Computed values

α-cristobalite SiO2(101) with 4.9 single silanols per nm², band of the antisymmetric Si-O stretch of O bonded to two Si (one mode per cell) at the reacting site before the step O-SiH3* + H2O → O-SiH2(OH)* + H2 (earlier: SiH3(NiPr2) binds at O-H and loses NiPr2 as HNiPr2), 1.6 nm² cell by r2SCAN+rVV10 (remark: not checked against measurements) => infrared intensity per cell for polarization perpendicular to the surface 230 km/mol